Calculated properties

## (2×2)-O/Ru(0001) (0.25 ML, hcp hollow), Cl atom (bonded to Si, and to Ru of the surface) of intact adsorbed SiH2Cl2, surface coverage 0.99 nm⁻²
PBEsol ΔSCF on r²SCAN+rVV10 geometries results
remark: its lab check passed, but had no case like this; at best metastable, as a reacted form is lower
E_B(Cl 2p3/2) (E_F = 0, calibrated to one experimental line): 199.90 eV

## clean (010)-oriented NiSi surface (Pnma convention, b shorter than a and c), Cl atom (bonded to Si, and to Ni of the surface) of intact adsorbed Si2Cl6, surface coverage 0.89 nm⁻²
r²SCAN ΔSCF on r²SCAN+rVV10 geometries results
remark: its lab check passed, but had no case like this; the thin slab distorts; the surface is metastable, as it has a lower form; at best metastable, as a reacted form is lower
E_B(Cl 2p3/2) (E_F = 0, calibrated to one experimental line): 200.48 eV

## amorphous Al2O3 with 7.2 OH per nm², Cl atom (in HCl, which has no bond to the surface; bonded to H) of reacted PCl3 (split into Cl2P (on O) and HCl (with H from the slab, with no bond to the surface)), coverage 0.90 per nm²
HSE06 ΔSCF on r²SCAN+rVV10 geometries results
remark: its lab check passed, but had no case like this; one small patch, and a learned potential made the glass; the surface is metastable, as it has a lower form; other products may be lower
BE(Cl 2p3/2) relative to E_vac of the surface prior to adsorption (single-line experimental calibration): 206.07 eV

## gaseous dichlorobis(cyclopentadienyl)zirconium (ZrCp2Cl2), Cl atom (bonded to Zr; one of 2 alike), isolated, in vacuum
r²SCAN ΔSCF on r²SCAN+rVV10 geometries results
remark: its lab check passed, but lacked some of these elements
Cl 2p3/2 core-electron binding energy (CEBE) relative to vacuum after calibration to a single measured line: 204.10 eV
Cl 2p3/2 XPS chemical shift referenced to the Cl atom bonded to H in the free HCl molecule: -3.29 eV
initial-state component of the Cl 2p3/2 binding energy shift with respect to Cl bound to H in gaseous HCl: -1.53 eV
final-state contribution to the Cl 2p3/2 core-level shift relative to Cl bonded to H in gas-phase HCl: -1.76 eV

## amorphous Al2O3 on amorphous InGaZnO4, added Cl atom (bonded to 3 Al at 2.26 to 2.44 Å; 5.2 Å into the amorphous Al2O3 from the interface) at an O vacancy with added Cl (charge +1; 5.2 Å into the amorphous Al2O3 from the interface) in a stack
PBEsol ΔSCF on HSE06 geometries results
remark: atoms' shifts narrowly missed their lab check; one small model of the interface
Cl 2p3/2 photoelectron binding energy E_b (from the a-InGaZnO4 valence-band top, scale anchored to one experimental line): 198.77 eV

## bare W(110), Cl atom (bonded to Mo) of intact adsorbed MoCl5, coverage 0.88 per nm²
RPBE ΔSCF on r²SCAN+rVV10 geometries results
remark: its lab check passed, but had no case like this; may be in another magnetic state; at best metastable, as a reacted form is lower; a charge-transfer final state, so the main line may lie higher
E_B(Cl 2p3/2) (E_F = 0, calibrated to one experimental line): 197.04 eV

## bare β-Si3N4 (0001) surface, Cl atom (bonded to Si of the surface; Cl-surface Si 2.02 Å; one of 3 alike) of the adsorbed product of the step HfCl3* → HfCl2* + Cl* (earlier: HfCl4 dissociates at its bond to Cl), surface coverage 0.67 nm⁻²
PBEsol ΔSCF on r²SCAN+rVV10 geometries results
remark: its lab check passed, but had no case like this; the surface is metastable, as it has a lower form; the product may have lower forms
BE(Cl 2p3/2) relative to E_vac of the surface prior to adsorption (single-line experimental calibration): 204.58 eV

## gaseous trichlorosilane (SiHCl3), Cl atom (bonded to Si; one of 3 alike), isolated, in vacuum
HSE06 ΔSCF on r²SCAN+rVV10 geometries results
Cl 2p3/2 core-electron binding energy (CEBE) relative to vacuum after calibration to a single measured line: 206.60 eV
Cl 2p3/2 XPS chemical shift referenced to the Cl atom bonded to H in the free HCl molecule: -0.79 eV

## bare Ir(111) slab, Cl atom (in Cl3Si; bonded to Si, and to Ir of the surface) of reacted SiCl4 (split into Cl3Si (on Ir) and Cl (on Ir)), surface coverage 0.98 nm⁻²
PBEsol ΔSCF on r²SCAN+rVV10 geometries results
remark: its lab check passed, but had no case like this; other products may be lower
E_B(Cl 2p3/2) (E_F = 0, calibrated to one experimental line): 198.89 eV

## pristine RuAl(110), Cl atom (bonded to W, and to Ru of the surface; one of 4 alike) of intact adsorbed WCl5, surface coverage 1.00 nm⁻²
PBEsol ΔSCF on r²SCAN+rVV10 geometries results
remark: its lab check passed, but had no case like this; at best metastable, as a reacted form is lower
E_B(Cl 2p3/2) (E_F = 0, calibrated to one experimental line): 198.64 eV

## (2×1)-reconstructed Si(100) surface with one Si–OH and one Si–H per dimer, all Si–OH on the same side of the row, Cl atom (bonded to Al; one of 3 alike) of intact adsorbed AlCl3, surface coverage 0.85 nm⁻²
HSE06 ΔSCF on r²SCAN+rVV10 geometries results
remark: its lab check passed, but had no case like this
BE(Cl 2p3/2) relative to E_vac of the surface prior to adsorption (single-line experimental calibration): 203.48 eV

## bare Co(0001), Cl atom (bonded to 3 Co of the surface; one of 2 alike) of reacted SiCl4 (split into Cl2Si (on Co) and 2 × Cl (on Co)), coverage 1.19 per nm²
RPBE ΔSCF on r²SCAN+rVV10 geometries results
remark: its lab check passed, but had no case like this; other products may be lower
E_B(Cl 2p3/2) (E_F = 0, calibrated to one experimental line): 198.67 eV

## bare monoclinic-phase HfO2 (-111) substrate, Cl atom (bonded to Hf of the surface) of the adsorbed product of the step HfCl3* → HfCl2* + Cl* (earlier: HfCl4 dissociates at its bond to Cl), surface coverage 0.76 nm⁻²
PBEsol ΔSCF on r²SCAN+rVV10 geometries results
remark: its lab check passed, but had no case like this; the product may have lower forms
BE(Cl 2p3/2) relative to E_vac of the surface prior to adsorption (single-line experimental calibration): 202.83 eV

## bare MgO(100), Cl atom (bonded to Al, and to Mg of the surface) of intact adsorbed AlMe2Cl, coverage 0.71 per nm²
PBEsol ΔSCF on r²SCAN+rVV10 geometries results
remark: its lab check passed, but had no case like this
BE(Cl 2p3/2) relative to E_vac of the surface prior to adsorption (single-line experimental calibration): 203.36 eV

## α-cristobalite SiO2(101) with 4.9 single silanols per nm², Cl atom (in ClF2; bonded to 2 F, and to O of the surface) of reacted ClF3 (split into ClF2HO (with OH from the slab, with no bond to the surface) and F (on Si)), coverage 0.61 per nm²
PBEsol ΔSCF on r²SCAN+rVV10 geometries results
remark: its lab check passed, but had no case like this; other products may be lower; less sure, as electrons probably drifted into a level that the hole pulls down
BE(Cl 2p3/2) relative to E_vac of the surface prior to adsorption (single-line experimental calibration): 210.21 eV

## bare GaN(10-10), Cl atom (bonded to Ga of the surface) of reacted BCl3 (split into BCl2 (on N) and Cl (on Ga)), coverage 1.01 per nm²
r²SCAN ΔSCF on r²SCAN+rVV10 geometries results
remark: its lab check passed, but had no case like this; other products may be lower
BE(Cl 2p3/2) relative to E_vac of the surface prior to adsorption (single-line experimental calibration): 202.88 eV